Simulation summary

Crystal; Symmetry; Functional; Result
EuCoTeO6; P-31c; DFT-HSE06; maximum absolute local magnetic moment on Eu (atomic-sphere integration) 5.91 μB
BaAg2Pa2O7; Immm; DFT-r2SCAN; "electron density-of-states effective mass 0.71 mₑ; effective density of states in the conduction band at 300 K 1.5e+19 per cm³; splitting between the lowest and second-lowest conduction bands 0.87 eV; effective mass of holes 2.8 mₑ; effective hole mass for density of states calculations 4.3 mₑ; effective density of states at the valence band edge at 300 K 2.2e+20 per cm³"
GaZrSe; I4/mmm; DFT-r2SCAN; absorptive part ε_2 of the interband dielectric function averaged from 800 to 2500 nm 9.1
Ni2RhPt; I4/mmm; DFT-r2SCAN; "unscreened Drude ħω_p 6.74 eV; smallest principal value of unscreened ħω_p 6.32 eV; Q_LSP (−ε′/ε″) at 633 nm 0.70; α_s (opaque sample) 25 %; VLT (10 nm film) 17 %; hyperbolic spectral bandwidth Δ(ħω) 0.00 eV"
Ca3Ce2ZrN6; C2/m; r²SCAN shifted to the HSE06 gap; "index of refraction at 589 nm for light polarized perpendicular to the ab-plane 2.94; RI at 589 nm (along a) 3.44; index of refraction along b at a wavelength of 589 nm 3.46"
Y2AtBr2; C2/m; DFT-HSE06; calculated bandgap 1.02 eV
Ba2SbO4; I4/mmm; DFT-r2SCAN; "Bader partial charge averaged over Ba sites 1.56 e; Bader partial charge averaged over Sb sites 2.38 e; Bader partial charge averaged over O sites -1.37 e"
TbNiGe3; Cmmm; DFT-r2SCAN; enthalpy of formation -0.62 eV/atom